Simulation summary

Task: estimate the PBE0-D3(BJ)//ωB97X-D3(BJ) result for gaseous CF3I (name: trifluoroiodomethane) (remark: not checked against measurements).
Answer: adiabatic electron affinity 1.28 eV and anion vertical detachment energy 2.82 eV

Task: estimate the r²SCAN-D4//ωB97X-D3(BJ) result for gaseous Mo(PMe3)2 (name: bis(trimethylphosphine)molybdenum) (remark: not checked against measurements; a ground state's spin is unsure; more diffuse functions might bind the anion more; the ion is at best metastable).
Answer: adiabatic electron affinity 0.28 eV and anion vertical detachment energy 0.34 eV

Q: What does r²SCAN-D4//ωB97X-D3(BJ) give for gaseous SnH2Me2 (name: dihydridodimethyltin) (remark: not checked against measurements; the ion is at best metastable)?
A: The adiabatic electron affinity is -0.52 eV and the anion vertical detachment energy is 0.72 eV.

Task: estimate the B2GP-PLYP-D3(BJ)//ωB97X-D3(BJ) result for gaseous SiH2FI (name: fluoroiodosilane) (remark: not checked against measurements).
Answer: adiabatic electron affinity 0.39 eV and anion vertical detachment energy 2.32 eV

Task: estimate the B2GP-PLYP-D3(BJ)//ωB97X-D3(BJ) result for gaseous SeF2 (name: selenium difluoride).
Answer: adiabatic electron affinity 2.15 eV

Q: What does PBE0-D3(BJ)//ωB97X-D3(BJ) give for gaseous ZrF4(PMe3) (name: tetrafluoro(trimethylphosphine)zirconium) (remark: not checked against measurements; the ion is at best metastable; a dipole-bound anion wouldn't show in this basis)?
A: The adiabatic electron affinity is -0.03 eV.

Q: What does ωB97M-V//ωB97X-D3(BJ) give for gaseous AlBr2(py) (name: dibromo(pyridine)aluminium) (remark: not checked against measurements; a ground state's spin is unsure)?
A: The adiabatic electron affinity (the anion is in loosely held pieces) is 1.70 eV.

Task: estimate the ωB97M-V//ωB97X-D3(BJ) result for gaseous CH2FCCH2 (remark: not checked against measurements).
Answer: adiabatic electron affinity (the anion is in loosely held pieces) 2.16 eV

Q: What does ωB97M-V//ωB97X-D3(BJ) give for gaseous CH2CHCCH2 (remark: not checked against measurements)?
A: The adiabatic electron affinity is 0.69 eV.

Task: estimate the PBE0-D3(BJ)//ωB97X-D3(BJ) result for gaseous Zn(vinyl)2 (name: divinylzinc) (remark: not checked against measurements; the ion is at best metastable).
Answer: adiabatic electron affinity -0.28 eV and anion vertical detachment energy 0.50 eV

Q: What does ωB97M-V//ωB97X-D3(BJ) give for gaseous SiF3(OSiMe3) (name: trifluoro(trimethylsiloxy)silane) (remark: not checked against measurements; the ion is at best metastable; a dipole-bound anion wouldn't show in this basis)?
A: The adiabatic electron affinity is -0.68 eV.

Q: What does PBE0-D3(BJ)//ωB97X-D3(BJ) give for gaseous OPh (name: phenoxyl radical) (remark: this method's mean absolute error is over its lab check's limit)?
A: The adiabatic electron affinity is 2.16 eV.